| Crystal | Case | Theory | Remark | Result |
|---|---|---|---|---|
| the reaction IrCl(CO)3* + SiCl3* → Ir(CO)3* + SiCl4* on Si-terminated IrSi(011) (axes b < a < c) | - | harmonic transition-state theory on optB88-vdW//rev-vdW-DF2 | the same calculation in rev-vdW-DF2 missed its lab check on barriers; the surface itself rearranges; only an estimate, as no saddle converged | log10(k_f/s⁻¹) at 200 °C, per site at unit coverages -5.3; log10(k_f/s⁻¹) at 300 °C, per site at unit coverages -2.1; log10(k_f/s⁻¹) at 400 °C, per site at unit coverages 0.2; log10 of the reverse rate constant in s⁻¹ at 300 °C, per site at unit coverages 6.3 |
| reaction Ti(CH3)2(Cp)* → Ti(CH3)2* + (Cp)* on Si-terminated C54-TiSi2(111) | - | harmonic transition-state theory on RPBE//rev-vdW-DF2 | the path may rise further; only an estimate, as no saddle converged | lg(k_fwd/s⁻¹) at 200 °C -1.9; lg(k_fwd/s⁻¹) at 300 °C 0.6; lg(k_fwd/s⁻¹) at 400 °C 2.4 |
| the reaction Ir(EtCp)(cod)* → Ir(cyclo[CCH2CH2CHCHCH2CH2CH])(EtCp)* + H* on Ir(111) precovered with 3.7 NH per nm² | 1.61 nm² cell, cod: 1,5-cyclooctadiene | harmonic transition-state theory on r²SCAN+rVV10//rev-vdW-DF2 | the same calculation in rev-vdW-DF2 missed its lab check on clean surfaces' barriers; the search may have missed a lower arrangement of the layer; may be too fast, as any rise to the separated fragments isn't counted | lg(k_fwd/s⁻¹) at 200 °C 9.4; lg(k_fwd/s⁻¹) at 300 °C 10.0; lg(k_fwd/s⁻¹) at 400 °C 10.5 |
| reaction acac* + HI* → Hacac* + I* on Rh(111) | Hacac: acetylacetone (enol), acac: acetylacetonate | harmonic transition-state theory on r²SCAN+rVV10//rev-vdW-DF2 | the same calculation in rev-vdW-DF2 missed its lab check on barriers; no saddle, as the path falls straight to the products; the slab's lower magnetic state isn't used | log10(k_f/s⁻¹) at 200 °C, per site at unit coverages 13.0; log10(k_f/s⁻¹) at 300 °C, per site at unit coverages 13.1; log10(k_f/s⁻¹) at 400 °C, per site at unit coverages 13.1; log10 of the reverse rate constant in s⁻¹ at 300 °C, per site at unit coverages -2.5 |
| the reaction cyclo[C(C)CCHCHCH]* → CCHCHCHCC* on Al/Ni-terminated NiAl(110) | - | harmonic transition-state theory on RPBE//rev-vdW-DF2 | - | lg(k_fwd/s⁻¹) at 200 °C 8.7; lg(k_fwd/s⁻¹) at 300 °C 9.6; lg(k_fwd/s⁻¹) at 400 °C 10.2; decadic logarithm of the backward rate coefficient in s⁻¹ at 300 °C 7.8 |
| ligand-elimination step MoH* + H* → Mo* + H2* on Mo(321) | - | harmonic transition-state theory on RPBE//rev-vdW-DF2 | probably too high; no saddle, and the path may rise further | log10(k_f/s⁻¹) at 200 °C, per site at unit coverages 2.3; log10(k_f/s⁻¹) at 300 °C, per site at unit coverages 4.5; log10(k_f/s⁻¹) at 400 °C, per site at unit coverages 6.0; log10 of the reverse rate constant in s⁻¹ at 300 °C, per site at unit coverages 12.9 |
| the reaction CCC* → C2* + C* on Al-terminated θ-CuAl2(001) | - | harmonic transition-state theory on optB88-vdW//rev-vdW-DF2 | the same calculation in rev-vdW-DF2 missed its lab check on barriers; the surface itself rearranges; a much lower path may exist | lg(k_fwd/s⁻¹) at 200 °C -1.4; lg(k_fwd/s⁻¹) at 300 °C 1.2; lg(k_fwd/s⁻¹) at 400 °C 3.0; log10 of the reverse rate constant in s⁻¹ at 300 °C, per site at unit coverages 1.6 |
| cleavage of adsorbed CH3NC(CH3)(O)NCH3 into a surface-bound N,N'-dimethylacetamidinate ligand and one oxygen adatom on Ni(111) | Me-amd: N,N'-dimethylacetamidinate | harmonic transition-state theory on rev-vdW-DF2 | this method missed its lab check on barriers | lg(k_fwd/s⁻¹) at 200 °C 9.6; lg(k_fwd/s⁻¹) at 300 °C 10.3; lg(k_fwd/s⁻¹) at 400 °C 10.7; log10 of the reverse rate constant in s⁻¹ at 300 °C, per site at unit coverages -2.2 |
| dissociation of adsorbed CH3CH2CH into adsorbed CH3CH2C and H on the Al/Sc-terminated Al3Sc(111) surface | - | harmonic transition-state theory on RPBE//rev-vdW-DF2 | - | lg(k_fwd/s⁻¹) at 200 °C 1.3; lg(k_fwd/s⁻¹) at 300 °C 3.5; lg(k_fwd/s⁻¹) at 400 °C 5.0; log10 of the reverse rate constant in s⁻¹ at 300 °C, per site at unit coverages 8.2 |
| the reaction MoNF3* + H* → MoNF2* + HF* on Mo/N-terminated β-Mo2N(001) | - | harmonic transition-state theory on optB88-vdW//rev-vdW-DF2 | the same calculation in rev-vdW-DF2 missed its lab check on barriers | log10(k_f/s⁻¹) at 200 °C, per site at unit coverages -10.4; log10(k_f/s⁻¹) at 300 °C, per site at unit coverages -6.2; log10(k_f/s⁻¹) at 400 °C, per site at unit coverages -3.2; log10 of the reverse rate constant in s⁻¹ at 300 °C, per site at unit coverages 10.4 |
| reaction Ru(tmm)(CO)2* → Ru(tmm)(CO)* + CO* on Ru(10-11) | tmm: trimethylenemethane | harmonic transition-state theory on rev-vdW-DF2 | this method missed its lab check on barriers | lg(k_fwd/s⁻¹) at 200 °C 10.0; lg(k_fwd/s⁻¹) at 300 °C 10.7; lg(k_fwd/s⁻¹) at 400 °C 11.2; log10 of the reverse rate constant in s⁻¹ at 300 °C, per site at unit coverages 6.7 |
| Ti(CH2)(CH3)* dissociation to Ti(CH3)* + CH2* on Al3Ti(110)-Al | - | harmonic transition-state theory on optB88-vdW//rev-vdW-DF2 | the same calculation in rev-vdW-DF2 missed its lab check on barriers; the saddle has no imaginary mode on a rigid slab | lg(k_fwd/s⁻¹) at 200 °C 4.5; lg(k_fwd/s⁻¹) at 300 °C 6.2; lg(k_fwd/s⁻¹) at 400 °C 7.4; log10 of the reverse rate constant in s⁻¹ at 300 °C, per site at unit coverages 10.4 |
| dissociation of adsorbed SiClCH3 into adsorbed SiCH3 and an adsorbed Cl atom on Si-terminated PtSi(011) (axes b < a < c) | - | harmonic transition-state theory on optB88-vdW//rev-vdW-DF2 | the same calculation in rev-vdW-DF2 missed its lab check on barriers | lg(k_fwd/s⁻¹) at 200 °C 8.6; lg(k_fwd/s⁻¹) at 300 °C 9.3; lg(k_fwd/s⁻¹) at 400 °C 9.8; log10 of the reverse rate constant in s⁻¹ at 300 °C, per site at unit coverages 5.8 |
| decomposition of surface-bound COOH to surface-bound COH and oxygen adatom on Co(0001) | - | harmonic transition-state theory on r²SCAN+rVV10//rev-vdW-DF2 | the same calculation in rev-vdW-DF2 missed its lab check on barriers | lg(k_fwd/s⁻¹) at 200 °C 3.5; lg(k_fwd/s⁻¹) at 300 °C 5.1; lg(k_fwd/s⁻¹) at 400 °C 6.3; log10 of the reverse rate constant in s⁻¹ at 300 °C, per site at unit coverages 3.4 |
| elementary step BHN(CH3)2* + * → N(CH3)2* + BH* on W(110) | - | harmonic transition-state theory on optB88-vdW//rev-vdW-DF2 | the same calculation in rev-vdW-DF2 missed its lab check on barriers | lg(k_fwd/s⁻¹) at 200 °C 0.6; lg(k_fwd/s⁻¹) at 300 °C 2.7; lg(k_fwd/s⁻¹) at 400 °C 4.3; log10 of the reverse rate constant in s⁻¹ at 300 °C, per site at unit coverages 4.6 |
| elementary step CHCCHCHC* + * → CHCCH* + CHC* on Cu(111) | - | harmonic transition-state theory on RPBE//rev-vdW-DF2 | - | lg(k_fwd/s⁻¹) at 200 °C -5.1; lg(k_fwd/s⁻¹) at 300 °C -1.7; lg(k_fwd/s⁻¹) at 400 °C 0.7; log10 of the reverse rate constant in s⁻¹ at 300 °C, per site at unit coverages 7.3 |
| the reaction SiF3CH3* → CH3* + SiF3* on Si-terminated NbSi2(10-12) | - | harmonic transition-state theory on optB88-vdW//rev-vdW-DF2 | the same calculation in rev-vdW-DF2 missed its lab check on barriers; the surface itself rearranges; a much lower path may exist; DFT didn't follow the whole path | lg(k_fwd/s⁻¹) at 200 °C -1.8; lg(k_fwd/s⁻¹) at 300 °C 0.4; lg(k_fwd/s⁻¹) at 400 °C 2.0; log10 of the reverse rate constant in s⁻¹ at 300 °C, per site at unit coverages -0.8; log10 of the reaction probability per incident gas molecule at 300 °C -11.8 |
| the reaction CH3CC* → CH3C* + C* on Si-terminated Mo3Si(110) | - | harmonic transition-state theory on optB88-vdW//rev-vdW-DF2 | the same calculation in rev-vdW-DF2 missed its lab check on barriers | lg(k_fwd/s⁻¹) at 200 °C -3.0; lg(k_fwd/s⁻¹) at 300 °C -0.1; lg(k_fwd/s⁻¹) at 400 °C 1.9; log10 of the reverse rate constant in s⁻¹ at 300 °C, per site at unit coverages 7.1 |
| dissociation of adsorbed SiI2OC(CH3)(CHC(CH3)(O)) into adsorbed acetylacetonate (acac) and adsorbed SiI2 on the Ni/Si-terminated (111) surface of NiSi | acac: acetylacetonate | harmonic transition-state theory on rev-vdW-DF2 | this method missed its lab check on barriers | lg(k_fwd/s⁻¹) at 200 °C 5.5; lg(k_fwd/s⁻¹) at 300 °C 6.9; lg(k_fwd/s⁻¹) at 400 °C 8.0 |